Task: estimate the vdW-DF-cx result for a VTi2CN2(10-10) slab (space group P-3m1, #164) (d_slab = 7.8 Å) (remark: doubtful: it includes the strain energy of another functional's geometry).
Answer: surface energy 3.23 J/m²

Task: estimate the PBEsol result for a bct tin(100) slab (space group I4/mmm, #139) (d_slab = 6.0 Å).
Answer: work function 4.01 eV
When Sn (I41/amd) is measured, the work function is 4.4 eV ((100) face).

Q: What does PBEsol give for a neutral silicon-on-tin antisite defect in Sn2SiGeO8 (space group Immm, #71) (supercell of 24 atoms)?
A: The mean outward shift of the defect site's first shell of neighbours is -0.158 Å and the largest shift of a host atom is 0.206 Å.

Q: What does SCAN give for Ni substituting for Co in RhCoAl2 (space group P4/mmm) (25% Ni)?
A: The density of states within about 0.4 eV of the Fermi level is 0.271 states/eV per atom, the spin polarisation near the Fermi level is 34.96 %, the net spin moment of the cell is 2.178 μB and the largest spin moment on one atom is 0.908 μB.

Q: What does LDA give for a rubidium hexafluoroantimonate(11-20) slab (space group R-3, #148) (d_slab = 11.6 Å) (remark: doubtful: it includes the strain energy of another functional's geometry)?
A: The surface energy is 0.18 J/m².

Task: estimate the PBE result for a CoRh(11-20) slab (space group P-6m2, #187) (d_slab = 4.0 Å).
Answer: mean distance to the nearest neighbour 2.409 Å, distance between the film's outermost nuclei 2.603 Å and shortest distance between two atoms 2.244 Å

Q: What does r2SCAN give for a 2D sheet of r-boron nitride (3 ML) (remark: doubtful)?
A: The ionization potential is 5.85 eV.

Q: What does PBEsol give for an Al2CuCo(110) slab (space group P4/mmm, #123) (d_slab = 6.1 Å)?
A: The net magnetic moment is 0.06 μB per atom.

Q: What does r2SCAN give for a sheet of MoSeTe (space group R3m) (1 layer) (remark: doubtful)?
A: The electron affinity is 4.34 eV.

Task: estimate the PET-MAD-S 1.6+D3(BJ) (machine-learned potential) result for Al2AsSb (space group R3m).
Answer: shear modulus (Hill average) 32.00 GPa, Young's modulus (Hill average) 81.37 GPa, elastic constant C11 105.2 GPa, elastic constant C12 37.06 GPa, elastic constant C13 32.19 GPa and elastic constant C33 120.7 GPa

Q: What does r2SCAN+rVV10 give for the (001) surface of HfNi4As2 (space group P42/mnm) (5.6 Å film)?
A: The theoretical band gap is 0.00 eV.

Task: estimate the PBE result for the (001) surface of Cs2CdF4 (space group I4/mmm) (22.3 Å film).
Answer: surface energy 0.10 J/m²

Q: What does SevenNet-l3i5 (machine-learned potential) give for ordered GaP0.8As0.2 (space group Cm, #8)?
A: The elastic Debye temperature is 352.8 K.

Task: estimate the PBEsol+D3 result for a substitutional antimony impurity at the phosphorus site (site 3 of 5) in Al2GaIn2P5 (space group Cm, #8) (1-in-15 replacement) (remark: doubtful: it includes the strain energy of another functional's geometry).
Answer: substitution energy 0.72 eV

Task: estimate the r2SCAN result for an yttria(010) slab (space group Pccn, #56) (d_slab = 12.1 Å).
Answer: theoretical band gap 2.67 eV
In the lab, bulk Y2O3 (cubic, Ia-3) shows a band gap of 5.6 eV.

Task: estimate the PBEsol result for a substitutional carbon impurity at the nitrogen site (site 5 of 6) in Al5ScN6 (space group Cm, #8) (1-in-18 replacement).
Answer: lattice constant a 11.45 Å, lattice constant b 3.196 Å, lattice constant c 7.463 Å, mean distance from the doped site to its 4 nearest neighbours 2.003 Å and change in volume per atom 0.752 %

Q: What does r2SCAN+D3(BJ) give for α-magnesium chloride (space group R-3m, #166)?
A: The lattice constant a is 3.608 Å, the lattice constant c is 17.42 Å, the density is 2.415 g/cm³, the mean distance to the nearest neighbour is 2.491 Å and the mean spacing of the layers is 5.805 Å.
Experimentally, it has a = 3.641 Å (CdCl2 type) and a density of 2.333 g/cm³ (chloromagnesite, X-ray).

Q: What does PBE+D3(BJ) give for Zr substituting for Hf in HfSSe (space group P3m1) (1 in 9)?
A: The lattice constant a is 3.659 Å, the lattice constant c is 5.922 Å, the mean distance from the doped site to its 6 nearest neighbours is 2.621 Å and the change in volume per atom is 0.115 %.

Q: What does r2SCAN+D3(BJ)-ATM give for a Zn3Mg4O7(001) slab (space group C2/m, #12) (d_slab = 13.4 Å)?
A: The ionization potential is 5.50 eV.

Q: What does PBE+D3(BJ) give for a 2D sheet of ordered CuS0.5Te0.5 (space group P4mm, #99) (1L nanosheet) (remark: doubtful)?
A: The work function is 6.12 eV.

Task: estimate the PBEsol result for KNaY4Cu2S8 (space group Amm2).
Answer: density 3.880 g/cm³, mean distance to the nearest neighbour 2.542 Å, lattice constant a 13.49 Å, lattice constant b 3.878 Å, lattice constant c 13.11 Å and mean distance from K to its 6 nearest neighbours 3.117 Å

Q: What does PBE give for a θ-aluminum oxide(100) slab (d_slab = 5.8 Å)?
A: The electron affinity is 2.84 eV.
When Al2O3 (phase not stated) is measured, the electron affinity is 1.92 eV.

Q: What does SevenNet-0 (machine-learned potential) give for a (11-20) slab of niccolite (nickel arsenide) (d_slab = 5.5 Å)?
A: The surface energy is 0.88 J/m².

Task: estimate the PBE+D3(BJ) result for ReMo2WS8 (space group Pm, #6) (remark: doubtful).
Answer: density of states within about 0.4 eV of the Fermi level 0.323 states/eV per atom